Crystal; Symmetry; System; Method; Result
In3Ga3As4Sb2; Pm; neutral As vacancy (site 3 of 4), 24-atom cell; DFT-r2SCAN; "mean radial displacement of the defect's first coordination shell (positive outward) -0.246 angstrom; greatest distance moved by any host atom 0.426 angstrom"
LuSbI6; C2; two-dimensional crystal, 1L; r²SCAN+D4; E_vac − E_VBM 6.4 eV